compound  space group  system  method  remark  result
(110)-oriented tetragonal TiTaMo2 surface  P4mm, no. 99  6.7 Å film  r2SCAN+SOC  -  work function 4.71 eV
(10-10)-oriented trigonal Sc3AgIn2 surface  P-3m1, no. 164  4.3 Å film  HSEsol  -  work function 3.59 eV
L12 Ni3Sn  Pm-3m, no. 221  -  GGA-PBEsol  -  density of states within about 0.4 eV of the Fermi level 0.838 states/eV per atom
orthorhombic La6Ag3Au  Amm2, no. 38  -  MACE-MPA-0 (machine-learned potential)  -  energy of formation -0.32 eV per atom
(001)-oriented monoclinic Nb2W8Mo surface  C2/m, no. 12  6.8 Å film  r²SCAN  -  density of states within about 0.2 eV of the Fermi level 0.929 states/eV per atom
tetragonal BaRhIrSn2  P4/nmm, no. 129  -  GGA-PBEsol  -  density of states within about 0.4 eV of the Fermi level 0.670 states/eV per atom
monoclinic PbCdOCl2  P2_1/c, no. 14  -  MACE-MPA-0 (machine-learned potential)  -  energy of formation -1.29 eV per atom
tetragonal TaVO5  P4/n, no. 85  -  HSE06  -  energy of formation -2.71 eV per atom
Cd3ZnSe4  Pm  neutral Se vacancy (site 1 of 4), 32-atom cell, from the pure elements  GGA-PBEsol  -  defect formation energy 2.54 eV
monoclinic BaSnGe  P2/c, no. 13  -  HSE06  -  density of states within about 0.4 eV of the Fermi level 0.105 states/eV per atom
(110)-oriented XA-type Mn2CoGa surface  -  8.0 Å film  HSE06  doubtful: it includes the strain energy of another functional's geometry  surface energy 1.25 J/m²
monoclinic Cd5Zn5S8Se2  Cm, no. 8  neutral selenium-site vacancy (site 1 of 2), 40-atom cell  DSH  -  computed widest gap near the Fermi level 2.452 eV; computed gap between filled and empty levels 2.452 eV
cubic IrAsTe  P2_13, no. 198  -  r²SCAN  -  energy of formation -0.51 eV per atom
monoclinic Ti2Sn3S6Se4  C2/m, no. 12  2D form, 1 layer  HSE03  -  work function 6.15 eV
rhombohedral Sc3GaO6  R-3, no. 148  substitutional lead impurity at the scandium site, 1 in 12  LDA  doubtful: it includes the strain energy of another functional's geometry  substitution energy 7.77 eV
Ti3ZnC2 MAX phase  -  neutral carbon-site vacancy, 48-atom cell, from the pure elements  HSE06  doubtful: it includes the strain energy of another functional's geometry  defect formation energy 2.77 eV